We ran optB88-vdW on PbSi₄C₅ (I4̄m2, #119) (remark: doubtful) and found that its mean electron effective mass is 0.34 m_e.